| Formula | Space group | Case | Method | Workfunction [eV] |
|---|---|---|---|---|
| Mg4Zn3 | P63/m | (0001) surface, 11.5 Å film | PBEsol | 3.88 |
| (001) CrNi2 surface | I4/mmm | film thickness 16.0 Å | HISS | 4.20 |
| (010) Ca2Cu2Sn surface | C2/c | film thickness 11.2 Å | HSE06 | 3.20 |
| Mg2PtSn | P4/mmm | (110) surface, 4.4 Å film | HSE06 | 3.94 |